First-principles data

HISS predicts that a Si dangling bond (backed by two Si and one O) with added S near the interface of HfO2/SiO2 on Si(001) (0.5 Å into the Si from interface 4, the lower (001) face of Si against SiO2) (remark: one site in one model; shallow levels aren't counted; a lower structure may be missing; the passivant also bonds to other atoms; its rebonding leaves an atom further out short of a bond; its depth differs with its charge) has a preferred charge state for a Fermi level at the Si valence-band edge of 1 e and a q at E<sub>F</sub> = E<sub>CBM</sub> of Si of -1 e.
r²SCAN gives interstitial H near the interface of SiO2 on Si(001) (model 2) (7.0 Å into the Si from interface 2, bonded to 2 Si at charge +1, bonded to 1 Si at charge -1) (remark: one site in one model; shallow levels aren't counted; its depth differs with its charge) a preferred charge state for a Fermi level at the Si valence-band edge of 1 e and a q at E<sub>F</sub> = E<sub>CBM</sub> of Si of -1 e.